| Compound | Case | Method | Remark | Reaction energy from the separated reactants to the adsorbed products [eV] | Reaction energy from the separated reactants to the separated products [eV] |
|---|---|---|---|---|---|
| amorphous HfO2 with 6.7 OH/nm² | reaction O-H* + Hf(NO3)4 → O-Hf(NO3)3* + HNO3 at a full inhibitor layer of acetic acid (bound by AcOH + OH* → C2H3O2* + H2O; 6.7 per nm²), less one molecule per cell,, surface cell area 1.19 nm² | rev-vdW-DF2//r²SCAN+rVV10 | not checked against measurements; a surface atom is drawn up, over an unknown barrier; one patch of a glass that a learned potential made | -0.43 | -0.12 |